Relaxed structures from a DFT study of interstitial O near the interface of SiO2 on the polar faces of 4H-SiC

They can include metastable forms and reference structures, such as a clean host or a free molecule. Learned potentials proposed many of the starting structures, and made any amorphous part.

A periodic cell (C91H8O64Si120, charge +2), relaxed in r2SCAN:
283
Lattice="11.0972 0 0 -0.4268 11.089 0 -0.8096 0.6209 25.9901" pbc="T T T"
C 4.071 4.615 0.492
C 4.937 1.619 0.632
C 3.182 7.603 0.602
C 10.862 0.093 0.746
C 7.974 1.021 0.708
C 1.895 2.364 0.748
C 7.047 3.874 0.749
C 0.981 5.282 0.709
C 6.173 6.841 0.671
C 8.29 9.002 0.674
C 2.327 10.541 0.74
C 10.024 3.032 0.769
C 9.195 6.046 0.796
C 0.19 8.266 0.775
C 5.314 9.797 0.761
Si 2.763 5.833 1.142
Si 3.634 2.881 1.21
Si 7.051 10.298 1.221
Si 6.608 2.161 1.305
Si 5.75 5.11 1.262
Si 7.866 7.299 1.321
Si 4.892 8.058 1.288
Si 1.901 8.794 1.3
Si 9.993 9.478 1.345
Si 4.042 11.024 1.328
Si 1.469 0.642 1.353
Si 0.613 3.562 1.362
Si 8.75 4.298 1.365
Si -0.216 6.565 1.412
Si 9.645 1.347 1.469
C 2.758 5.822 3.113
C 6.609 2.142 3.201
C 3.627 2.878 3.159
C 8.745 4.339 3.248
C 5.74 5.088 3.175
C 7.888 7.298 3.214
C 4.897 8.038 3.18
C 1.905 8.78 3.197
C 10.015 9.501 3.239
C 7.059 10.286 3.153
C 4.051 11.01 3.232
C 1.48 0.651 3.253
C 9.613 1.372 3.314
C 0.627 3.592 3.252
C -0.213 6.553 3.274
Si 6.218 0.417 3.78
Si 3.191 1.163 3.822
Si 5.321 3.368 3.817
Si 2.345 4.109 3.806
Si 7.447 5.575 3.832
Si 4.458 6.311 3.791
Si 1.502 7.051 3.828
Si 6.607 8.548 3.797
Si 3.61 9.249 3.784
Si 0.217 1.883 3.904
Si 8.309 2.618 3.867
Si 10.452 4.827 3.873
Si 9.592 7.786 3.865
Si 0.628 10.006 3.853
Si 8.747 10.733 3.866
C 6.23 0.403 5.68
C 5.317 3.36 5.734
C 2.347 4.106 5.734
C 7.446 5.579 5.734
C 4.46 6.311 5.709
C 1.499 7.064 5.739
C 6.604 8.545 5.713
C 3.614 9.233 5.684
C 3.212 1.135 5.798
C 0.209 1.886 5.791
C 8.294 2.616 5.763
C 10.446 4.837 5.762
C 9.593 7.795 5.758
C 0.633 10.017 5.762
C 8.748 10.742 5.758
Si 4.106 10.945 6.051
Si 5.738 5.091 6.347
Si 7.878 7.307 6.347
Si 4.907 8.018 6.328
Si 1.471 0.649 6.402
Si 9.578 1.386 6.376
Si 6.581 2.126 6.362
Si 3.625 2.891 6.388
Si 0.639 3.621 6.379
Si 8.73 4.349 6.362
Si 2.765 5.835 6.371
Si -0.213 6.567 6.361
Si 1.909 8.79 6.367
Si 10.023 9.516 6.384
Si 7.058 10.249 6.354
O 4.471 10.626 7.838
C 8.721 4.353 8.246
C 5.722 5.089 8.241
C -0.215 6.586 8.244
C 7.87 7.32 8.232
C 4.906 8.001 8.244
C 1.389 0.719 8.301
C 9.537 1.402 8.256
C 6.541 2.105 8.267
C 3.562 2.952 8.299
C 0.621 3.646 8.264
C 2.745 5.873 8.279
C 1.919 8.826 8.278
C 10.029 9.536 8.279
C 7.082 10.258 8.266
C 4.104 0.268 8.636
Si 6.995 3.856 8.847
Si 9.163 6.107 8.834
Si 7.853 0.918 8.937
Si 10.02 3.114 8.864
Si 4.014 4.667 8.939
Si 1.041 5.361 8.924
Si 6.187 6.783 8.893
Si 3.186 7.583 8.933
Si 0.193 8.293 8.91
Si 8.344 9.02 8.909
Si 5.516 9.588 8.916
Si 10.363 11.281 8.928
Si 1.866 2.439 8.957
Si 2.088 10.526 9.03
Si 4.87 1.883 9.093
C 10.034 3.107 10.726
C 6.971 3.86 10.701
C 9.15 6.129 10.683
C 7.855 0.942 10.842
C 4.018 4.638 10.844
C 1.037 5.359 10.833
C 6.155 6.841 10.788
C 3.174 7.59 10.833
C 0.178 8.307 10.8
C 8.284 9.054 10.801
C 5.283 9.813 10.768
C -0.699 11.291 10.817
C 1.888 2.43 10.86
C 2.269 10.542 10.882
C 4.863 1.716 10.967
Si 8.72 4.369 11.13
Si 5.757 5.107 11.418
Si -0.275 6.571 11.423
Si 7.872 7.307 11.409
Si 9.998 9.555 11.425
Si 1.422 0.713 11.466
Si 9.565 1.447 11.488
Si 6.612 2.197 11.516
Si 0.579 3.645 11.49
Si 2.741 5.865 11.486
Si 4.88 8.065 11.475
Si 1.866 8.793 11.469
Si 7.016 10.301 11.452
Si 3.995 11.029 11.5
Si 3.563 2.951 11.572
C 8.72 4.352 12.852
C 1.45 0.7 13.304
C 5.798 5.096 13.289
C -0.304 6.551 13.319
C 7.883 7.285 13.297
C 1.856 8.812 13.328
C 9.998 9.574 13.286
C 6.997 10.292 13.33
C 6.609 2.196 13.428
C 0.543 3.647 13.436
C 2.762 5.88 13.386
C 4.903 8.076 13.404
C 4.004 10.994 13.406
C 9.564 1.47 13.46
C 3.558 2.948 13.51
Si 7.619 5.455 13.828
Si 8.342 2.901 13.93
Si 10.175 4.814 13.884
Si 4.537 6.317 13.948
Si 1.397 7.087 13.937
Si 9.575 7.831 13.877
Si 0.593 10.064 13.927
Si 6.152 0.44 13.994
Si 3.144 1.164 13.996
Si 0.204 1.898 14.039
Si 5.332 3.436 14.01
Si 6.646 8.539 13.982
Si 8.709 10.791 13.956
Si 2.219 4.221 14.09
Si 3.54 9.23 14.061
C 8.703 4.434 15.181
H 1.228 7.167 15.381
O 9.513 7.963 15.502
O 6.032 0.427 15.6
O 2.947 1.024 15.619
O 5.504 3.659 15.629
O 4.786 6.193 15.569
O 6.964 8.576 15.607
O 0.643 10.235 15.566
O 8.701 10.53 15.58
O 0.427 1.689 15.687
O 1.952 4.512 15.692
O 3.319 8.951 15.666
Si 8.458 9.021 16.165
Si 1.517 0.563 16.266
H 8.683 4.48 16.267
Si 5.171 4.95 16.56
Si 2.371 5.157 17.137
O 2.416 6.773 17.109
Si 3.072 8.261 17.142
Si 6.215 0.742 17.17
H 10.414 1.812 17.155
O 7.442 1.78 17.308
O 3.856 4.595 17.421
O 6.259 5.32 17.683
O 8.729 8.969 17.726
O 4.877 1.443 17.766
O 4.539 8.177 17.793
O 1.639 0.441 17.859
O 6.084 10.395 17.87
O 9.999 1.53 17.98
O 2.093 9.139 18.077
Si 8.585 2.16 18.395
O 1.479 4.593 18.357
O 8.702 3.783 18.509
O 8.938 6.487 18.7
Si 5.57 9.065 18.655
Si 8.376 7.987 18.963
Si 1.467 10.342 18.969
O 6.764 8.063 19.073
Si 4.552 2.219 19.16
O 2.99 2.61 19.273
Si 5.879 5.048 19.284
O 5.492 3.487 19.4
Si 8.698 5.08 19.487
O 0.046 10.017 19.647
Si 1.876 3.699 19.67
O 8.126 1.459 19.781
H 4.822 5.929 19.769
O 4.825 9.565 19.981
O 0.527 2.984 20.212
O 7.23 5.233 20.155
O 2.484 10.684 20.2
O 4.956 1.174 20.318
O 9.038 8.587 20.294
O 9.809 4.869 20.633
Si 4.042 10.774 20.687
Si 10.08 9.7 20.822
O 2.436 4.644 20.892
Si 8.656 1.173 21.276
Si -0.523 3.602 21.296
O 9.244 10.996 21.309
O 9.505 2.484 21.729
O 1.056 6.706 21.744
O -0.232 9.04 22.078
O 7.348 0.927 22.221
Si 1.643 5.252 22.174
O 4.513 10.66 22.235
O 0.398 4.229 22.501
Si 0.194 7.644 22.74
Si 5.625 11.509 23.067
O 9.969 6.797 23.192
O 2.523 5.518 23.512
O 5.234 1.552 23.851
O 1.139 7.916 24.039
O 8.84 4.451 24.088
O 4.101 3.686 24.207
O 3.949 8.162 24.248
O 9.794 2.023 24.307
O 5.091 5.965 24.296
O 6.696 8.221 24.251
O 2.414 10.104 24.326
O 8.719 10.362 24.314
O 6.165 10.63 24.305
O 0.01 11.206 24.32
O 2.618 1.573 24.355
Si 9.602 5.867 24.449
Si 3.681 5.165 24.583
Si 4.072 2.192 24.73
Si 2.453 8.543 24.735
Si 5.337 7.491 24.785
Si 7.33 9.647 24.804
Si 1.51 11.3 24.878
Si 9.645 11.609 24.861
Si 8.816 3.109 25.021
O 7.468 2.12 25.306
O -0.085 5.643 25.274
O 8.564 6.753 25.343
H 1.004 2.997 25.641
H 6.273 4.493 25.644
H -0.648 8.833 25.67
H 4.464 10.435 25.658

A periodic cell (C91H8O64Si120, charge +1, net moment 1 μB), relaxed in r2SCAN:
283
Lattice="11.0972 0 0 -0.4268 11.089 0 -0.8096 0.6209 25.9901" pbc="T T T"
C 4.07 4.62 0.491
C 4.936 1.623 0.628
C 3.181 7.607 0.603
C 10.86 0.095 0.745
C 7.972 1.024 0.709
C 1.894 2.368 0.746
C 7.047 3.877 0.749
C 0.981 5.285 0.712
C 6.174 6.843 0.671
C 8.29 9.005 0.673
C 2.325 10.544 0.736
C 10.024 3.036 0.77
C 9.195 6.048 0.8
C 0.189 8.269 0.775
C 5.313 9.8 0.757
Si 2.763 5.838 1.148
Si 3.633 2.885 1.214
Si 7.049 10.3 1.228
Si 6.607 2.164 1.309
Si 5.75 5.113 1.267
Si 7.866 7.302 1.327
Si 4.893 8.063 1.293
Si 1.9 8.799 1.305
Si 9.993 9.481 1.35
Si 4.041 11.028 1.331
Si 1.467 0.646 1.357
Si 0.613 3.564 1.367
Si 8.749 4.3 1.371
Si -0.215 6.569 1.417
Si 9.643 1.35 1.473
C 2.757 5.827 3.113
C 1.477 0.656 3.247
C 6.606 2.143 3.199
C 3.626 2.884 3.153
C 5.74 5.091 3.175
C 7.888 7.3 3.215
C 4.898 8.042 3.176
C 1.906 8.786 3.195
C 10.014 9.504 3.239
C 7.058 10.287 3.15
C 4.048 11.016 3.22
C 9.611 1.375 3.316
C 0.626 3.596 3.253
C 8.744 4.34 3.251
C -0.212 6.556 3.276
Si 6.209 0.414 3.79
Si 3.191 1.166 3.832
Si 5.318 3.368 3.818
Si 2.346 4.113 3.809
Si 7.447 5.578 3.836
Si 4.459 6.317 3.796
Si 1.504 7.059 3.832
Si 6.605 8.552 3.803
Si 3.616 9.261 3.792
Si 0.217 1.884 3.907
Si 8.304 2.618 3.872
Si 10.451 4.831 3.878
Si 9.592 7.79 3.869
Si 0.631 10.012 3.855
Si 8.743 10.735 3.871
C 6.231 0.399 5.668
C 5.315 3.36 5.732
C 2.345 4.115 5.734
C 7.446 5.58 5.735
C 4.463 6.312 5.708
C 1.5 7.073 5.743
C 6.605 8.545 5.714
C 3.621 9.233 5.669
C 3.202 1.15 5.769
C 0.205 1.89 5.792
C 8.29 2.618 5.767
C 10.444 4.842 5.765
C 9.594 7.798 5.76
C 0.636 10.023 5.762
C 8.749 10.742 5.759
Si 4.097 10.956 6.163
Si 5.737 5.089 6.349
Si 4.905 8.025 6.336
Si 1.48 0.657 6.4
Si 9.575 1.386 6.378
Si 6.572 2.111 6.357
Si 3.619 2.89 6.386
Si 0.637 3.625 6.378
Si 8.727 4.348 6.364
Si 2.766 5.842 6.373
Si -0.21 6.574 6.363
Si 7.877 7.31 6.351
Si 1.928 8.804 6.364
Si 10.027 9.52 6.386
Si 7.05 10.254 6.363
C 4.347 10.696 7.951
C 8.717 4.346 8.248
C 5.727 5.083 8.242
C -0.205 6.595 8.246
C 7.878 7.316 8.233
C 4.923 7.977 8.246
C 1.396 0.711 8.305
C 9.53 1.401 8.259
C 6.508 2.076 8.271
C 3.568 2.974 8.302
C 0.619 3.649 8.264
C 2.744 5.888 8.28
C 1.953 8.867 8.284
C 10.037 9.536 8.281
C 7.096 10.244 8.269
O 3.98 0.421 8.765
Si 6.985 3.843 8.847
Si 9.167 6.108 8.834
Si 7.845 0.897 8.933
Si 10.019 3.11 8.861
Si 4.011 4.677 8.931
Si 1.046 5.365 8.921
Si 6.192 6.781 8.89
Si 3.206 7.594 8.931
Si 0.208 8.31 8.912
Si 8.344 9.02 8.906
Si 5.463 9.628 8.911
Si 10.368 11.284 8.921
Si 1.867 2.445 8.951
Si 4.834 1.903 9.094
Si 2.099 10.566 9.053
C 10.036 3.103 10.726
C 6.973 3.854 10.702
C 9.155 6.124 10.684
C 7.854 0.932 10.844
C 4.021 4.638 10.844
C 1.041 5.356 10.834
C 6.161 6.835 10.79
C 3.181 7.591 10.838
C 0.184 8.304 10.804
C 8.29 9.049 10.803
C 5.295 9.798 10.8
C -0.697 11.288 10.817
C 4.868 1.715 10.949
C 1.891 2.425 10.86
C 2.266 10.531 10.879
Si 8.722 4.364 11.126
Si 5.76 5.105 11.415
Si -0.27 6.569 11.419
Si 7.875 7.304 11.406
Si 10 9.552 11.422
Si 1.427 0.704 11.468
Si 9.564 1.44 11.482
Si 6.608 2.188 11.51
Si 0.583 3.64 11.485
Si 2.748 5.866 11.483
Si 4.892 8.068 11.479
Si 1.871 8.796 11.473
Si 7.012 10.287 11.455
Si 4.001 11.017 11.488
Si 3.569 2.947 11.566
C 8.722 4.348 12.85
C 1.452 0.696 13.309
C 5.801 5.091 13.292
C -0.3 6.547 13.319
C 7.888 7.281 13.3
C 1.858 8.803 13.336
C 10.002 9.57 13.288
C 7.005 10.287 13.34
C 6.612 2.191 13.427
C 0.547 3.642 13.436
C 2.766 5.875 13.387
C 4.907 8.068 13.416
C 4.005 10.992 13.405
C 9.568 1.466 13.46
C 3.562 2.943 13.508
Si 7.622 5.451 13.826
Si 8.345 2.896 13.925
Si 10.178 4.81 13.88
Si 4.54 6.312 13.949
Si 1.4 7.081 13.939
Si 9.58 7.827 13.874
Si 0.597 10.058 13.927
Si 6.155 0.435 13.99
Si 3.147 1.159 13.993
Si 0.206 1.893 14.036
Si 5.335 3.429 14.004
Si 6.649 8.535 13.985
Si 8.712 10.788 13.956
Si 2.224 4.216 14.084
Si 3.544 9.226 14.058
C 8.707 4.429 15.178
H 1.23 7.147 15.384
O 9.521 7.959 15.503
O 6.03 0.424 15.6
O 2.95 1.025 15.62
O 5.504 3.647 15.629
O 4.783 6.183 15.574
O 6.972 8.572 15.614
O 0.647 10.23 15.57
O 8.712 10.529 15.584
O 0.425 1.685 15.691
O 1.963 4.503 15.692
O 3.322 8.953 15.671
Si 8.468 9.018 16.161
Si 1.52 0.561 16.261
H 8.687 4.474 16.264
Si 5.173 4.939 16.556
H 10.402 1.782 17.132
Si 2.378 5.151 17.133
O 2.424 6.767 17.115
Si 3.074 8.257 17.138
Si 6.213 0.743 17.165
O 7.441 1.781 17.309
O 3.861 4.588 17.429
O 6.262 5.309 17.681
O 8.738 8.968 17.725
O 4.877 1.448 17.764
O 4.54 8.176 17.796
O 1.643 0.436 17.857
O 6.081 10.4 17.876
O 10 1.53 17.974
O 2.093 9.13 18.081
Si 8.587 2.158 18.391
O 1.482 4.591 18.354
O 8.704 3.78 18.512
O 8.939 6.485 18.701
Si 5.571 9.066 18.654
Si 8.38 7.987 18.959
Si 1.47 10.339 18.965
O 6.768 8.065 19.07
Si 4.552 2.218 19.16
O 2.989 2.607 19.279
Si 5.879 5.046 19.28
O 5.49 3.486 19.411
Si 8.698 5.079 19.487
O 0.05 10.016 19.649
Si 1.877 3.7 19.669
O 8.131 1.457 19.778
H 4.826 5.933 19.762
O 4.83 9.561 19.985
O 0.527 2.986 20.21
O 7.229 5.232 20.154
O 2.488 10.68 20.197
O 4.958 1.17 20.313
O 9.041 8.585 20.292
O 9.808 4.87 20.634
Si 4.045 10.771 20.688
Si 10.082 9.698 20.822
O 2.435 4.646 20.89
Si 8.657 1.171 21.275
Si -0.522 3.603 21.297
O 9.245 10.994 21.306
O 9.506 2.483 21.725
O 1.052 6.704 21.743
O -0.231 9.037 22.078
O 7.347 0.928 22.215
Si 1.645 5.253 22.175
O 4.514 10.662 22.235
O 0.401 4.227 22.5
Si 0.194 7.643 22.745
Si 5.625 11.514 23.069
O 9.968 6.797 23.193
O 2.525 5.521 23.509
O 5.232 1.561 23.842
O 1.143 7.915 24.038
O 8.843 4.451 24.086
O 4.096 3.69 24.201
O 3.949 8.165 24.248
O 6.692 8.227 24.249
O 2.621 1.572 24.348
O 9.792 2.025 24.305
O 5.089 5.97 24.291
O 2.406 10.105 24.32
O 8.717 10.366 24.311
O 6.166 10.635 24.302
O 0.008 11.213 24.315
Si 9.6 5.869 24.455
Si 3.681 5.168 24.588
Si 4.071 2.197 24.733
Si 2.453 8.546 24.741
Si 5.336 7.494 24.789
Si 7.329 9.651 24.808
Si 1.507 11.303 24.88
Si 9.643 11.613 24.864
Si 8.816 3.111 25.026
O 7.468 2.123 25.305
O -0.085 5.65 25.274
O 8.557 6.75 25.343
H 1.001 3.003 25.64
H 6.275 4.498 25.644
H -0.65 8.836 25.67
H 4.466 10.436 25.655

A periodic cell (C91H8O64Si120, charge +1, net moment 1 μB), relaxed in r2SCAN:
283
Lattice="11.0972 0 0 -0.4268 11.089 0 -0.8096 0.6209 25.9901" pbc="T T T"
C 4.044 4.626 0.497
C 4.915 1.633 0.624
C 3.15 7.613 0.591
C 10.834 0.102 0.75
C 7.944 1.034 0.73
C 0.95 5.292 0.712
C 6.142 6.851 0.674
C 0.124 8.267 0.726
C 8.246 9.02 0.685
C 2.296 10.55 0.721
C 1.87 2.374 0.75
C 9.995 3.043 0.776
C 7.011 3.882 0.771
C 9.155 6.052 0.793
C 5.286 9.81 0.752
Si 2.736 5.844 1.146
Si 3.611 2.89 1.22
Si 1.83 8.794 1.241
Si 6.577 2.168 1.334
Si 5.718 5.124 1.281
Si 7.832 7.312 1.33
Si 4.864 8.073 1.281
Si 9.951 9.488 1.345
Si 7.012 10.315 1.253
Si 4.016 11.041 1.312
Si 1.445 0.65 1.357
Si 0.588 3.571 1.369
Si 8.717 4.307 1.375
Si -0.257 6.572 1.402
Si 9.619 1.357 1.482
C 2.737 5.836 3.12
C 1.804 8.77 3.11
C 6.577 2.147 3.229
C 3.609 2.883 3.164
C 5.708 5.114 3.195
C 7.85 7.311 3.22
C 4.864 8.068 3.176
C 9.963 9.509 3.233
C 7.012 10.308 3.189
C 4.022 11.027 3.202
C 1.46 0.655 3.252
C 9.592 1.382 3.323
C 0.608 3.601 3.254
C 8.716 4.347 3.252
C -0.257 6.554 3.26
Si 3.506 9.275 3.629
Si 6.156 0.427 3.848
Si 3.181 1.154 3.844
Si 5.297 3.387 3.836
Si 2.332 4.115 3.812
Si 7.424 5.588 3.846
Si 4.433 6.355 3.811
Si 1.455 7.048 3.809
Si 6.577 8.568 3.821
Si 0.575 10.012 3.838
Si 0.204 1.887 3.911
Si 8.289 2.627 3.881
Si 10.426 4.829 3.877
Si 9.56 7.793 3.869
Si 8.708 10.747 3.884
C 3.149 9.169 5.4
C 5.314 3.398 5.747
C 2.354 4.119 5.732
C 7.442 5.593 5.746
C 4.45 6.411 5.743
C 1.426 7.006 5.72
C 6.661 8.561 5.739
C 0.532 10.032 5.748
C 6.223 0.477 5.758
C 3.216 1.117 5.773
C 0.219 1.89 5.79
C 8.317 2.642 5.767
C 10.431 4.825 5.761
C 9.591 7.794 5.761
C 8.715 10.767 5.771
O 4.24 9.496 6.206
Si 1.479 0.643 6.407
Si 9.592 1.4 6.389
Si 6.625 2.187 6.389
Si 3.621 2.896 6.401
Si 0.644 3.623 6.383
Si 8.731 4.357 6.379
Si 5.737 5.122 6.378
Si 2.752 5.853 6.387
Si -0.248 6.536 6.371
Si 7.906 7.308 6.372
Si 1.688 8.725 6.376
Si 9.963 9.531 6.399
Si 7.043 10.298 6.408
Si 5.098 7.995 6.508
Si 4.18 11.217 6.532
C -0.205 6.58 8.249
C 1.488 0.669 8.293
C 9.589 1.396 8.263
C 6.597 2.143 8.276
C 3.625 2.893 8.3
C 0.655 3.631 8.262
C 8.742 4.362 8.258
C 5.739 5.118 8.262
C 2.767 5.848 8.282
C 7.879 7.33 8.254
C 4.934 8.053 8.339
C 1.925 8.803 8.25
C 10.015 9.536 8.285
C 7.029 10.288 8.3
C 4.069 11.065 8.362
Si 7.891 0.93 8.937
Si 1.918 2.405 8.938
Si 10.051 3.111 8.866
Si 7.011 3.867 8.864
Si 4.042 4.618 8.938
Si 1.061 5.348 8.924
Si 9.178 6.114 8.851
Si 3.201 7.565 8.925
Si 0.202 8.301 8.913
Si 8.309 9.045 8.927
Si 2.341 10.534 8.923
Si -0.657 11.268 8.921
Si 4.906 1.695 9.004
Si 6.202 6.813 8.952
Si 5.343 9.798 8.979
C 10.063 3.1 10.726
C 6.998 3.856 10.713
C 9.176 6.124 10.697
C 7.89 0.93 10.846
C 1.921 2.414 10.842
C 4.05 4.619 10.842
C 1.064 5.348 10.832
C 6.187 6.829 10.829
C 3.205 7.577 10.829
C 0.208 8.301 10.799
C 8.307 9.049 10.819
C 2.341 10.527 10.809
C -0.657 11.279 10.81
C 4.896 1.669 10.909
C 5.327 9.791 10.862
Si 8.747 4.359 11.133
Si 1.484 0.68 11.427
Si 5.784 5.093 11.43
Si -0.243 6.566 11.421
Si 7.901 7.303 11.429
Si 1.909 8.806 11.438
Si 10.027 9.549 11.419
Si 9.601 1.432 11.477
Si 6.624 2.174 11.491
Si 3.609 2.914 11.534
Si 0.615 3.627 11.477
Si 2.775 5.852 11.477
Si 4.914 8.064 11.497
Si 7.039 10.287 11.476
Si 4.032 11.007 11.509
C 8.75 4.343 12.856
C 1.49 0.683 13.281
C 5.827 5.083 13.304
C -0.272 6.541 13.321
C 7.916 7.276 13.319
C 1.889 8.803 13.309
C 10.029 9.564 13.286
C 6.634 2.182 13.418
C 0.577 3.632 13.426
C 2.794 5.866 13.38
C 4.93 8.059 13.433
C 7.035 10.286 13.358
C 4.029 10.986 13.422
C 9.598 1.458 13.452
C 3.592 2.929 13.489
Si 7.65 5.442 13.836
Si 8.371 2.884 13.918
Si 10.209 4.799 13.881
Si 1.433 7.081 13.921
Si 9.611 7.822 13.882
Si 0.63 10.052 13.909
Si 6.179 0.431 13.995
Si 3.173 1.153 13.989
Si 0.239 1.88 14.015
Si 5.358 3.417 14
Si 4.563 6.303 13.957
Si 6.675 8.532 13.998
Si 8.744 10.784 13.96
Si 2.255 4.203 14.07
Si 3.564 9.221 14.06
C 8.738 4.413 15.181
H 1.27 7.159 15.367
O 9.554 7.959 15.511
O 6.05 0.426 15.606
O 2.967 1.032 15.617
O 5.517 3.628 15.629
O 4.794 6.166 15.584
O 7.001 8.572 15.627
O 0.68 10.221 15.553
O 8.75 10.528 15.59
O 0.442 1.669 15.672
O 1.991 4.491 15.68
O 3.326 8.942 15.671
Si 1.54 0.553 16.248
Si 8.499 9.019 16.166
H 8.722 4.454 16.267
Si 5.184 4.917 16.558
H 10.407 1.772 17.12
Si 2.393 5.135 17.126
O 2.438 6.751 17.119
Si 3.077 8.246 17.136
Si 6.22 0.748 17.169
O 7.449 1.786 17.313
O 3.873 4.567 17.434
O 6.272 5.287 17.686
O 8.76 8.97 17.732
O 4.885 1.459 17.766
O 4.542 8.178 17.799
O 1.224 11.512 17.846
O 6.081 10.407 17.887
O 10.011 1.532 17.97
O 2.086 9.111 18.08
O 1.489 4.575 18.344
Si 8.599 2.158 18.39
O 8.716 3.78 18.52
O 8.946 6.484 18.705
Si 5.576 9.066 18.654
Si 8.387 7.987 18.959
Si 1.47 10.328 18.956
O 6.775 8.064 19.061
Si 4.554 2.216 19.166
O 2.99 2.598 19.293
Si 5.882 5.041 19.284
O 5.487 3.485 19.438
Si 8.701 5.079 19.491
Si 1.875 3.695 19.667
O 0.05 10.018 19.651
O 8.14 1.456 19.776
H 4.832 5.936 19.759
O 4.84 9.549 19.994
O 0.523 2.984 20.21
O 7.233 5.232 20.158
O 2.491 10.668 20.188
O 4.962 1.159 20.311
O 9.039 8.583 20.297
O 9.807 4.87 20.643
Si 4.045 10.761 20.682
Si 10.079 9.699 20.82
O 2.426 4.649 20.889
Si 8.654 1.171 21.275
Si -0.525 3.599 21.298
O 9.241 10.993 21.312
O 9.504 2.48 21.73
O 1.03 6.699 21.74
O -0.239 9.039 22.081
O 7.34 0.93 22.212
Si 1.633 5.252 22.173
O 4.503 10.66 22.236
O 0.396 4.22 22.505
Si 0.173 7.638 22.741
Si 5.61 11.524 23.059
O 9.943 6.798 23.192
O 2.509 5.53 23.51
O 5.215 1.579 23.823
O 1.122 7.907 24.035
O 8.811 4.453 24.088
O 4.079 3.701 24.202
O 3.928 8.177 24.243
O 2.607 1.58 24.34
O 9.749 2.03 24.311
O 5.069 5.978 24.299
O 6.666 8.243 24.258
O 2.372 10.108 24.308
O 8.69 10.371 24.323
O 6.14 10.656 24.306
O -0.02 11.235 24.307
Si 9.568 5.871 24.452
Si 3.66 5.176 24.591
Si 4.058 2.206 24.724
Si 2.429 8.549 24.728
Si 5.312 7.504 24.791
Si 7.295 9.668 24.817
Si 1.482 11.315 24.865
Si 9.616 11.621 24.868
Si 8.78 3.118 25.033
O 7.429 2.134 25.324
O -0.117 5.655 25.275
O 8.515 6.746 25.336
H 0.983 3.008 25.644
H -0.767 8.824 25.625
H 4.46 10.446 25.649
H 6.23 4.495 25.665
